Calculated properties

Compound, Space group, Case, Functional, Workfunction [eV]
VMn7C, P4/mmm, (111) surface, r2SCAN, 4.16
MoMn2Co3B3 (001) surface, Pmma, -, r2SCAN, 5.12
FeGa (110) surface, P4/mmm, -, r2SCAN, 4.55
Co2Rh, Fd-3m, (211) surface, r2SCAN, 4.63
Be3SiB2 (401) surface, Pnma, -, r2SCAN, 4.24
LaPd5 (30-31) surface, P6/mmm, -, r2SCAN, 4.08
NbFe2C2 (001) surface, P-3m1, -, r2SCAN, 3.88
Nb3Zn, Pm-3n, (221) surface, r2SCAN, 3.87